| compound | symmetry | functional | remark | enthalpy of formation [eV per atom] |
|---|---|---|---|---|
| trigonal In$_{2}$Ga$_{2}$SSe$_{3}$ | P3m1 | PET-OMat-S+D3(BJ) (machine-learned potential) | - | -0.52 |
| orthorhombic RbCuS$_{2}$ | Cmcm | DFT (r2SCAN) | - | -0.69 |
| orthorhombic HfTiN | Pmn2$_{1}$ | vdW-DF-cx | - | -1.55 |
| CdZnSeTe | Pmm2 | RPBE | doubtful: it includes the strain energy of another functional's geometry | -0.50 |